orthorhombic Rb₂Te₂ in Pbam, No. 55 | vdW-DF-cx | volume 38.0 Å3/atom
Mn2InCr3Se8 in R-3m | r²SCAN (remark: without scattering by spins) | a-axis lattice thermal conductivity at 300 K (r2SCAN, phonon BTE) 6.67 W/m-K | b-axis lattice thermal conductivity at 300 K from the Boltzmann transport equation with r2SCAN 6.67 W/m-K | c-axis κ_lat at 300 K from first-principles Boltzmann transport (r²SCAN) 6.64 W/m-K | κ_L (avg., isotopically pure, 300 K, r2SCAN-BTE) 6.77 W/m-K | largest principal value of the r2SCAN BTE lattice thermal conductivity tensor at 300 K 6.67 W/m-K